Calculated properties

The reaction Hf* + 4 F* + 2 CH3OH(g) → Hf vacancy + HfF2(OCH3)2(g) + 2 HF(g) at a top Hf atom (originally bonded to 6 F; already out on the surface, 6.3 Å from its lattice site) on fluorinated monoclinic HfO2(-111), with 18.3 F per nm² (in a rebuilt form of the surface, 1.31 nm² cell) was studied in HSE06-D3(BJ)//r2SCAN+rVV10 (remark: r2SCAN+rVV10 missed its lab check on which materials etch; the surface has many rebuilt forms, and lower ones may exist; the surface is metastable, as it has a lower form), where its overall reaction energy per atom removed equals 3.18 eV.
Within LC-ωPBE-D3(BJ)/SMD//B3LYP-D4, the aqueous In(OH)F(H2O)-OIn(OH)2(H2O) + H2O2 reaction (In–O cleaved, etchant O–O bond preserved, In2O3 cluster model) (3 additional explicit water molecules, 1 M etchant, pathway in which the metal first binds the incoming group) (remark: this method missed its lab check; the change with temperature is unreliable; the metal has fewer neighbors than in many solids, so may react far more easily than its film; the metal may hold too few waters; ωB97M-V's barriers on metals are below measured ones; forms with a further bridge, which can be much lower, were left out) is found to have a log10 of the Eyring rate per bond in s⁻¹ (80 °C, 1 mol/L of etchant) of 6.3.
Within LAK on r2SCAN geometries, an O atom (bonded to 1 In, 1 Ga and 1 Zn; to 1 In, 1 Ga and 2 Zn without the defect; 3.68 Å from the defect) at interstitial H (charge +1; as a hydroxyl; nearest metals Ga at 2.5 Å, In at 2.6 Å, Ga at 2.6 Å, In at 2.7 Å and In at 2.8 Å) in amorphous phase of In-Ga-Zn-O with 3:2:1 cation stoichiometry (remark: such values missed their lab check; a learned potential made the glass) is found to have a quadrupole coupling C_Q of ¹⁷O of 4.08 MHz.
Within r2SCAN, an O atom (bonded to 2 In and 1 Ga; 2.46 Å from the defect) at interstitial H (charge -1; as H on metal; nearest metals Ga at 1.8 Å, In at 1.9 Å, Ga at 2.2 Å, Ga at 3.2 Å and Ga at 3.3 Å) in amorphous phase of In-Ga-Zn-O with 1:4:1 cation stoichiometry (remark: not checked against measurements; a learned potential made the glass; usually not the lowest form at this charge; includes a lasting rearrangement of the glass; without the cell's charged background, about 0.2 eV higher per unit of positive charge; with the core hole its sign may differ) is found to have an initial-state O 1s binding-energy shift (relative to its element's mean in the defect-free film) of -0.35 eV and an initial-state O 1s binding-energy shift (relative to the same atom without the defect) of -0.48 eV.
tetragonal (P42/nmc) ZrO2 with uncompensated vacancies on 1.56% of the O sites (clamped to the polar phase's (111) plane at -2% biaxial strain, in its own lowest orientation, Zr32O63 cell) was studied in LDA (remark: the same calculation in r2SCAN+rVV10 missed its lab check), where its energy relative to the polar Pca21 film equals -11.7 meV per formula unit.
Within HSE06 (partly with r2SCAN force constants) + T-matrix and Boltzmann transport, Sc on Al's site in alpha-Al2O3 (R-3c) (charge -1, 1 unpaired electron, no free-carrier scattering, 1e20 defects/cm³, averaged over directions) (remark: the same calculation in r2SCAN missed its lab check on dopants that give free carriers; the defect's scattering is probably a little low; leaves out scattering by the defect's spin or reorientation) is found to have a lattice thermal conductivity at 300 K (free paths limited by boundaries to 20 nm) of 10.8 W/(m K), a lattice thermal conductivity at 300 K (free paths limited by boundaries to 100 nm) of 16.9 W/(m K) and a lattice thermal conductivity at 300 K (free paths limited by boundaries to 1000 nm) of 24.4 W/(m K).
Within PBEsol at r2SCAN's lattice, Ag on Zn's site next to Si on Zn's site in wurtzite ZnO (P63mc) (charge +2, C1 symmetry, local vibrational mode: the highest of 4, mainly a stretch of O-Si) (remark: its lab check passed, but had no case like this) is found to have a harmonic wavenumber of 865 cm-1.
An O atom (bonded to 1 In and 2 Ga; 3.48 Å from the defect) (the lower in coupling of 2 such) at an O vacancy (charge 0; the missing O was bonded to 3 Ga; nearest metals Ga at 1.6 Å, Ga at 2.0 Å, Ga at 2.1 Å, In at 3.3 Å and Ga at 3.4 Å) in indium gallium oxide (amorphous, 1 In per 2 Ga) was studied in LAK on r2SCAN geometries (remark: such values missed their lab check; a learned potential made the glass; includes a lasting rearrangement of the glass; the sign means little, as η is near 1), where its quadrupole coupling C_Q of ¹⁷O equals -4.33 MHz.
a short-circuited Ru(0001)/HfO2(111)/Ru(0001) capacitor with a polar Pca2_1 film (6 cation planes thick, hcp Ru strained to fit the film, abrupt single-domain model, polarization counted from cubic fluorite, polarized from bottom to top, with one O vacancy just above cation plane 1 from the bottom (by its place in the cubic fluorite), on a site that is threefold in the bulk, one per 45 Å², neutral cell, planes counted from the interface that the polarization points away from) was studied in r2SCAN+rVV10 (remark: not checked against measurements; the vacancy moved to another sort of site, and these values are for that one), where its defect-induced band shift relative to the Fermi level in cation plane 1 equals -0.04 eV, its defect-induced band shift relative to the Fermi level in cation plane 2 equals -0.13 eV, its defect-induced band shift relative to the Fermi level in cation plane 3 equals -0.09 eV, its defect-induced band shift relative to the Fermi level in cation plane 4 equals -0.06 eV, its defect-induced band shift relative to the Fermi level in cation plane 5 equals -0.03 eV and its defect-induced band shift relative to the Fermi level in cation plane 6 equals -0.01 eV.
the second transition state in the aqueous cleavage of the Si-O bond of Si(CH3)F2-OSiH3 (a cluster model of a low-k organosilicate) by water (3 further explicit waters, in pure water, associative path; at this point: Si-O breaks and 3 H transfers) was studied in ωB97M-V/SMD//B3LYP-D4, where its Si-O Wiberg bond order (bond to the leaving group) equals 0.49, its intrinsic atomic orbital charge on the central Si equals 1.86 e and its intrinsic atomic orbital charge on the leaving O equals -1.00 e.
Within r2SCAN+rVV10, a surface In atom (bonded to 5 O, and to O of the adsorbate; 0.8 Å below the adsorbate-free surface's top heavy atom; one of 2 alike) beside intact adsorbed HCOOH on clean bixbyite In2O3(111) surface (at a coverage of 0.56/nm²) (remark: at best metastable, as a reacted form is lower; a bond of the surface opens) is found to have a shortest bond length In-O of 2.14 Å, a longest bond length In-O of 2.28 Å and a bond length In-O (to the adsorbate) of 2.19 Å.
aqueous [WO2(C6H4O2)(OH)(H2O)]⁻ + C6H6O2 ⇌ [WO(C6H4O2)2(OH)]⁻ + 2 H2O (ligand, in any protonation state: catecholate) was studied in r2SCAN-D4/SMD//B3LYP-D4 with no outer waters (remark: not checked against measurements, and ωB97M-V/SMD's mean absolute error on binding constants is 9.3 log units), where its log10 of the equilibrium constant at 25 °C equals 3.4.
Within PBEsol ΔSCF on r2SCAN+rVV10 geometries, a Ga atom (in C4H10Ga; bonded to 2 C, and to 2 N and Al of the surface) of reacted GaEt3 (split into C4H10Ga (on Al and N) and C2H5 (on Al)) on pristine AlN(10-10) (at a coverage of 1.08/nm²) (remark: not checked against measurements; other products may be lower) is found to have a core-level Ga 2p3/2 binding-energy shift (relative to Ga bonded to 3 C in gaseous GaEt3) of -0.68 eV.
Within r2SCAN, an O atom (bonded to 3 In; to 2 In and 1 Zn without the defect; 2.13 Å from the defect) at interstitial H (charge -1; as H on metal; nearest metals Zn at 1.6 Å, In at 1.9 Å, In at 3.0 Å, In at 3.4 Å and In at 3.5 Å) in amorphous phase of In-Ga-Zn-O with 3:1:1 cation stoichiometry (remark: not checked against measurements; a learned potential made the glass; usually not the lowest form at this charge; without the cell's charged background, about 0.2 eV higher per unit of positive charge; with the core hole its sign may differ) is found to have an initial-state O 1s binding-energy shift (relative to its element's mean in the defect-free film) of -0.55 eV and an initial-state O 1s binding-energy shift (relative to the same atom without the defect) of -0.61 eV.
The niobium–fluorine complex (Nb_Hf–F_i) in monoclinic hafnium oxide (P2_1/c, No. 14) (charge +1, spin 1/2, about C1 symmetry, nucleus: Hf with 7 O at 2.06 to 2.22 Å, 2.18 Å from the atom with the most spin) was studied in HSE06, where its net spin on the atom (in its Voronoi cell) equals -0.015 electrons, its net s spin on the atom (in its PAW sphere) equals -0.001 electrons, its net p spin on the atom (in its PAW sphere) equals -0.001 electrons and its net d spin on the atom (in its PAW sphere) equals -0.014 electrons.
Within HSE06 + a hydrogenic model with r2SCAN's band mass, molybdenum-site gadolinium (Gd_Mo) in rhombohedral molybdenum disulfide (remark: the carriers may be the host's own; not checked against measurements; 4f levels left out) is found to have a transition level above valence band (0/-1) of 0.08 eV and a transition level below conduction band (0/-1) of 1.21 eV.
Within r2SCAN, Si on Al's site next to a vacancy of Al in zinc-blende AlAs (F-43m) (charge 0, Cs symmetry, atom: the defect's Si, with 4 As as neighbours) (remark: the ground state's spin is unsure) is found to have a single-atom (Einstein) wavenumber (stiffest axis, with all other atoms held) of 361 cm-1, a single-atom (Einstein) wavenumber (middle axis, with all other atoms held) of 329 cm-1, a single-atom (Einstein) wavenumber (softest axis, with all other atoms held) of 329 cm-1 and a single-atom (Einstein) wavenumber (stiffest axis, with all other atoms held, 64-site cell, one k-point) of 360 cm-1.
Within r2SCAN, an In atom (bonded to 5 O and 1 H; to 5 O without the defect; 1.94 Å from the defect) at an O vacancy with one H 3.4 Å away (charge -1; as H on metal; the missing O was bonded to 3 In and 1 Ga; the metals nearest to the vacant site are In at 1.5 Å, In at 2.0 Å, Ga at 2.2 Å, In at 3.3 Å and Ga at 3.6 Å) in amorphous In-Ga oxide (In:Ga = 1:1) (remark: not checked against measurements; a learned potential made the glass; metals trap two of the electrons, and in HSE06 such forms are almost never as stable as charge +1; without the cell's charged background, about 0.2 eV higher per unit of positive charge; with the core hole its sign may differ) is found to have an initial-state In 1s binding-energy shift (relative to its element's mean in the defect-free film) of 0.30 eV and an initial-state In 1s binding-energy shift (relative to the same atom without the defect) of 0.06 eV.
[Zr(C2O4)2(OH)(H2O)3]- in aqueous media (dodecahedral, singlet, ligand bound by 4 carboxyl O; ligand, in any protonation state: oxalate) was studied in B3LYP-D4/C-PCM with no outer waters, where its shortest bond length from Zr to the ligand's carboxyl O equals 2.174 Å, its longest bond length from Zr to the ligand's carboxyl O equals 2.227 Å, its bond length from Zr to hydroxide equals 2.013 Å, its shortest bond length from Zr to water equals 2.314 Å and its longest bond length from Zr to water equals 2.388 Å.
The band of the O-H stretch of weakly hydrogen-bonded OH bonded to Hf and Si (one mode per cell) at the reacting site after the step Ge-O-H* + Hf(NMe2)4 → Ge-O-Hf(NMe2)3* + HNMe2 (earlier: GeCl4 binds at O-H and loses Cl as HCl, then H2O replaces the grafted group's Cl with OH, releasing HCl (three times)) on hydroxylated (101) face of α-cristobalite SiO2 with 4.9 OH nm⁻² present as single silanols (A_cell = 1.6 nm²) was studied in rev-vdW-DF2 (remark: not checked against measurements; the product may have lower forms), where its infrared intensity (per cell, field normal to the surface) equals 0.2 km/mol.
The sulfur–hydrogen complex (S_Si–H_i) in diamond cubic silicon (Fd-3m, No. 227) (charge 0, spin 1/2, about C3v symmetry, nucleus: Si with 1 S at 2.33 Å and 3 Si at 2.34 to 2.35 Å, with the most spin, mean of 3 alike) was studied in HSE06 (remark: the cell is far too small for this state; the isotropic part lacks core polarization), where its isotropic ²⁹Si hyperfine coupling a equals -32.8 MHz and its axial ²⁹Si hyperfine coupling b (A∥ = a + 2b) equals -8.08 MHz.
Within r2SCAN+rVV10, a C atom (in CH2; bonded to 2 H, and to 3 Rh of the surface) of the adsorbed product of the step Me* → CH2* + H* (earlier: Me is adsorbed alone) on bare Rh(111) (coverage 1.01 per nm²) (remark: the product may have lower forms) is found to have a shortest bond length C-H of 1.10 Å, a longest bond length C-H of 1.20 Å, a shortest bond length C-Rh (to the surface) of 2.01 Å, a longest bond length C-Rh (to the surface) of 2.17 Å and a height above the adsorbate-free surface's top heavy atom of 1.5 Å.
the aqueous cleavage of the Si-Si bond of Si(OH)3-Si(SiH3)3 (a cluster model of silicon) by HF2⁻ (3 further explicit waters, etchant at 1 mol/L, associative path) was studied in ωB97M-V/SMD//B3LYP-D4 (remark: this method missed its lab check), where its electronic energy of the reactant complex relative to the separated reactants equals -56.8 kJ/mol, its electronic energy of the first transition state relative to the separated reactants (Si-F forms) equals -30.4 kJ/mol, its electronic energy of the first intermediate relative to the separated reactants (adduct) equals -48.2 kJ/mol, its electronic energy of the second transition state relative to the separated reactants (Si-Si breaks) equals -40.8 kJ/mol, its electronic energy of the second intermediate relative to the separated reactants (with the bond broken and a new group on the center) equals -69.8 kJ/mol and its electronic energy of the third transition state relative to the separated reactants (3 H transfers) equals -39.3 kJ/mol.
Within rev-vdW-DF2, Cu in place of one Ti atom 0.4 Å below the Si/Ti-terminated TiSi(210) surface (axes b < c < a) (remark: this method missed its lab check on pure metals) is found to have a substitution energy (Cu taken from solid Cu, Ti returned to solid Ti) of 1.33 eV and a segregation energy (from the like site 5.1 Å deep, negative if this site is favored) of -1.53 eV.
Within r2SCAN, a Ga atom (bonded to 5 O; 2.96 Å from the defect) at an O vacancy holding two H (charge 0; as two H on metals; the missing O was bonded to 2 Ga and 1 Zn; nearest metals Ga at 1.6 Å, Ga at 2.1 Å, Zn at 2.1 Å, Ga at 3.2 Å and In at 3.5 Å) in amorphous phase of In-Ga-Zn-O with 10:1:1 cation stoichiometry (remark: such values missed their lab check; a learned potential made the glass; includes a lasting rearrangement of the glass) is found to have a quadrupole coupling C_Q of ⁷¹Ga of 24.9 MHz and a field-gradient asymmetry η of 0.24.
the reaction Ti(CH3NCH2)(N(CH3)2)* → Ti(N(CH3)2)* + CH3NCH2* on Si/Ti-terminated Ti5Si3(0001) was studied in harmonic transition-state theory on RPBE//rev-vdW-DF2 (remark: the program warned about an electronic state), where its log10 of the forward rate constant in s⁻¹ (200 °C) equals 5.3, its log10 of the forward rate constant in s⁻¹ (300 °C) equals 6.7, its log10 of the forward rate constant in s⁻¹ (400 °C) equals 7.6 and its log10 of the backward rate constant in s⁻¹ (300 °C, per site at unit coverages) equals 12.6.
Within r2SCAN on r2SCAN+rVV10 geometries, a free-standing (010) film of 6 cation layers cut from polar orthorhombic (Pca21) ZrO2 (polar axis c, at -3% biaxial strain, bare) (remark: not checked against measurements; it may have no barrier to the lower form; only metastable) is found to have a surface energy (mean of both faces, relative to the equally strained crystal) of 1.84 J/m2, an energy relative to the bulk monoclinic (P21/c) phase without strain of 623.7 meV per cation and a magnitude of the difference between its faces' vacuum levels of 0.03 eV.
Zn2SnO4 (P4122), with 6.25% of Zn replaced by Ga (1.5 × 10^21 cm^-3) (neutral impurity under periodic boundary conditions, site surrounded by 6 O, site-symmetry group 2, cell held at the undoped r2SCAN lattice, without spin-orbit coupling) was studied in LAK on r2SCAN geometries (remark: not checked against measurements; another form is close in energy, and other methods may prefer it), where its shift of the valence band edge on doping (aligned at the host's cores) equals -0.085 eV, its spectral weight kept by the valence band edge equals 92 %, its share of the valence band edge on Ga equals 0.2 %, its shift of the conduction band edge on doping (aligned at the host's cores) equals -0.122 eV, its spectral weight kept by the conduction band edge equals 99 % and its share of the conduction band edge on Ga equals 2.6 %.
The band of the C-C stretch of CH bonded to two C and two Ru (mixed with the bend of CH bonded to two C and Ru; the higher in wavenumber of 2 such; one mode per cell) at the reacting site after the step RuCp2 → C10H9Ru* + H* (RuCp2 dissociates at a C-H bond of a ring) on bare Ru(0001) surface (A_cell = 1.0 nm²) was studied in r2SCAN+rVV10 (remark: such values missed their lab check in r2SCAN+rVV10; the product may have lower forms), where its harmonic wavenumber equals 1001 cm-1.
Within CCSD(T)//ωB97X-D3(BJ), the vapor-phase oxidative addition (OA) step RhCl(PF3) + CH3OH → RhH(CH3O)Cl(PF3) (remark: the same calculation in ωB97M-V missed its lab check on activation energies; its basis overbinds saddles with such heavy atoms, so the barrier is probably too low) is found to have an activation enthalpy at 298 K (from separated reactants, triplet path) of 109.2 kJ/mol.
a single Ti atom adsorbed on the Pt(111) surface at a biaxial tensile strain of 1.5% was studied in r2SCAN+rVV10 (remark: this method missed its lab check on metal adatoms; the slab's magnetism may be an artefact), where its adsorption energy from the free atom (negative if bound) equals -6.709 eV.
Within rev-vdW-DF2, the band of the antisymmetric Mo-C stretch of C bonded to three Mo, O and W (the highest in wavenumber of 3 such; one mode per cell) at the reacting site after the step W(CO)6 → W(CO)5* + CO* on bare Mo(110) surface (A_cell = 1.1 nm²) (remark: such values missed their lab check in r2SCAN+rVV10; the product may have lower forms) is found to have a harmonic wavenumber of 456 cm-1.